First-principles data

Calculations on an In atom (with a share of the trapped electrons; neighbours O at 2.13, 2.15 and 2.17 Å; nearest metal Zn at 2.71 Å; 2.02 Å from the defect) at an O vacancy holding one H (charge -1; as H on metal; the missing O was bonded to 2 In, 1 Ga and 1 Zn; nearest metals Zn at 1.8 Å, Ga at 1.9 Å, In at 2.0 Å, In at 2.6 Å and In at 3.8 Å) in low-density non-crystalline InGaZnO4 (mass density 5.24 g/cm³) with r2SCAN (remark: such values missed their lab check, which had only other elements; a learned potential made the glass; it may ionize in a larger cell; metals trap two of the electrons, and in HSE06 such forms are almost never as stable as charge +1) yield a quadrupole coupling C_Q of ¹¹⁵In of -174 MHz and a field-gradient asymmetry η of 0.83.